DFT results

- BaAl4S7 in No. 31: DFT-r2SCAN shear modulus 21 GPa, Young's modulus 52 GPa
- PaGe in P63/mmc: DFT-r2SCAN largest atomic moment 0.33 μB, magnetisation 0.00 T, size of the spin polarisation at Fermi level 0.00 %, lead of parallel spins over the best other order -11 meV per magnetic atom
- Cs6ICl5 in P4/mmm: evGW0 from r2SCAN least direct gap by evGW0 6.81 eV
- Ag6Re2O8TeSe in No. 4: DFT-r2SCAN volume 21.5 Å³ per atom
- Sc4GeTe3(201) slab in No. 65: DFT-r2SCAN (remark: on (201), next to Ge and Sc) barrier to splitting adsorbed H2 in r2SCAN 0.75 eV, barrier to splitting gaseous H2 in r2SCAN 0.53 eV, energy of H2's fragments side by side in r2SCAN 0.44 eV, transition-state energy for splitting H2 in r2SCAN 0.53 eV
- MgZn5O6 in C2: DFT-HSE06 volume 11.9 Å³ per atom
- Co2HfSi in No. 62: DFT-r2SCAN volume 13.2 Å³ per atom
- LaBe2PN4 in P3121: DFT-r2SCAN density 4.92 g/cm³, energy above competing phases 71 meV/atom, cohesive energy 5.45 eV/atom
- Ti4Co9Al3 in No. 123: DFT-r2SCAN bulk modulus 176 GPa
- ordered GaSe0.75S0.25 in No. 186: DFT-HSE06 calculated least direct gap 1.99 eV, calculated band gap with spin-orbit coupling 1.95 eV
- Y16Ni15ThO56 in No. 166: r2SCAN+U formation energy -2.30 eV per atom
- LiRhAl2(110) slab in No. 63: DFT-r2SCAN work function 3.35 eV
- TiSi2O6 in No. 60: DFT-HSE06 calculated band gap 5.20 eV
- Cd2GeI6 in P-3m1: r2SCAN+D4 volume 36.6 Å³ per atom
- B4As3P(102) slab in No. 121: DFT-r2SCAN ionization potential 5.45 eV
- BaCaFe2O5 in No. 123: r2SCAN+U volume 12.7 Å³ per atom
- L12 VAl3 in Pm-3m: DFT-r2SCAN calculated band gap 0.00 eV [experiment: VAl3 (I4/mmm): band gap = 0 eV (metallic, no gap)]
- K2GdBr5 in No. 62: DFT-HSE06 calculated least direct gap 5.14 eV
- MgCdAsCl in No. 24: r2SCAN+rVV10 shear modulus 8 GPa, Young's modulus 23 GPa
- Fe3Al13 in No. 161: DFT-r2SCAN density 3.77 g/cm³, energy above competing phases 15 meV/atom, cohesive energy 3.95 eV/atom, states at Fermi level 0.42 per eV per atom
- Sn2TeBr2 in R-3m: rev-vdW-DF2 net magnetic moment 0.00 μB per atom
- ScPt2In2 in No. 59: DFT-r2SCAN bulk modulus 119 GPa
- Zr3Au2N2 in P63/mmc, (0001) surface: DFT-r2SCAN work function 4.04 eV
- LiMg4RhF12(100) slab in No. 109: DFT-r2SCAN surface energy 0.72 J/m²
- ordered Hf0.25Ti0.75GeSb in No. 51: DFT-r2SCAN density 7.87 g/cm³, energy above competing phases 18 meV/atom, cohesive energy 4.30 eV/atom, states at Fermi level 0.40 per eV per atom
- IrSiTe(001) slab in No. 61: RPBE adsorption energy of H by RPBE 0.20 eV
- CaZr3N4(100) slab in No. 221: DFT-r2SCAN surface energy 1.25 J/m²
- Ag5Al3F14 in No. 128: r2SCAN+D4 density 5.40 g/cm³, energy above competing phases 6 meV/atom
- Ra7Ba25O32(100) slab in No. 221: DFT (LDA) surface energy 0.43 J/m²
- Y2AuAlO5 in No. 187: DFT-HSE06 calculated band gap 3.91 eV
- Co2MoAl in No. 225: DFT-r2SCAN bulk modulus 218 GPa
- KMoO3 in No. 221: DFT-r2SCAN shear modulus 130 GPa, Young's modulus 324 GPa